[r2SCAN+U shifted to the HSE06 gap] BaV13O18 [P1]: computed onset–gap separation (E_onset − E_gap) = 0.07 eV, E_onset (direct absorption, α = 10/μm) = 1.63 eV, direct-transition absorption coefficient α(589 nm) = 40 per μm, photovoltaic efficiency limit of a 0.5 μm film from direct optical transitions = 30.9 %
[r2SCAN shifted to the HSE06 gap] LiTlPdO4 [Imma]: computed onset–gap separation (E_onset − E_gap) = 0.70 eV, E_onset (direct absorption, α = 10/μm) = 3.54 eV, direct-transition absorption coefficient α(589 nm) = 0.00 per μm, photovoltaic efficiency limit of a 0.5 μm film from direct optical transitions = 2.6 %
[r2SCAN+rVV10 shifted to the HSE06 gap] Rb3Nd2TmTe6 [C2/m] (remark: 4f levels left out): computed onset–gap separation (E_onset − E_gap) = 0.81 eV, E_onset (direct absorption, α = 10/μm) = 2.83 eV, direct-transition absorption coefficient α(589 nm) = 0.00 per μm, photovoltaic efficiency limit of a 0.5 μm film from direct optical transitions = 5.6 %
[r2SCAN+U+rVV10 shifted to the HSE06 gap] Ti2I3Br3 [Pm]: computed onset–gap separation (E_onset − E_gap) = 0.06 eV, E_onset (direct absorption, α = 10/μm) = 2.93 eV, direct-transition absorption coefficient α(589 nm) = 0.00 per μm, photovoltaic efficiency limit of a 0.5 μm film from direct optical transitions = 14.2 %